Simulation summary

Si5C (P3m1) (-1.6% biaxial strain in the (0001) plane) was studied in MACE-MPA-0 (machine-learned potential) (remark: without LO-TO splitting), where its highest phonon wavenumber at q = 0 (without LO–TO splitting) equals 643 cm-1.

Within HSE06, ordered Mg₀.₅Cd₀.₅GeAs₂ (I4̄) (uniaxial strain ε = +2% along [100]) (remark: without LO-TO splitting) is found to have a highest phonon wavenumber at q = 0 (without LO–TO splitting) of 292 cm-1.

Ga₃Al₃TeSe₂S₃ (P31m) (-2% equibiaxial strain in (0001)) was studied in PET-OMat-S+D3(BJ) (machine-learned potential) (remark: without LO-TO splitting), where its highest phonon wavenumber at q = 0 (without LO–TO splitting) equals 436 cm-1.

Within PBEsol, cadmium zinc sulfide (CdZn₆S₇) (R3m) (strained +1.8% in shear between [112̄0] and [0001]) (remark: without LO-TO splitting) is found to have a highest phonon wavenumber at q = 0 (without LO–TO splitting) of 345 cm-1.